Ru (0001), bare, tetrakis(dimethylamido)hafnium adsorbed on a full inhibitor layer of butanoic acid (bound by nPrCOOH → C4H7O2* + ½ H2; 6.3 per nm²), 1.57 nm² surface unit cell / r²SCAN+rVV10 / shortest H(molecule)–H(inhibitor) distance 2.13 Å / z-position of the precursor Hf relative to the top heavy atom of the undisturbed layer 3.9 Å / Bader net charge of the adsorbate 0.01 e
Cu (111), bare, methoxo(methyl)bis(methylcyclopentadienyl)hafnium adsorbed on a full inhibitor layer of butanethiol (bound by BuSH → C4H9S* + ½ H2; 6.1 per nm²), less one molecule per cell,, 1.48 nm² surface unit cell / r²SCAN+rVV10 / shortest H(molecule)–H(inhibitor) distance 2.11 Å / z-position of the precursor Hf relative to the top heavy atom of the undisturbed layer 2.5 Å / Bader net charge of the adsorbate 0.00 e